DFT results

According to r2SCAN+D3(BJ), AuBi3 (space group P4/mmm) (at 2 GPa) has an average DOS within approximately ±0.2 eV of the Fermi level of 0.429 states/eV per atom and a mean carrier speed at the Fermi energy of 11.64 10⁵ m/s.